Computed values

At the DFT-PBEsol level, amorphous-phase Ti₇₂Si₁₈O₁₀ (melt-and-quench method) (remark: a learned potential made the glass) shows a D(EF) of 0.96 states/(eV atom).